Formula	Case	Method	Longest C-O bond length within the adsorbate [Å]
RhAl(110) slab with Al/Rh termination carrying adsorbed Al(acac)(CH3)2	acac: acetylacetonate	rev-vdW-DF2	1.46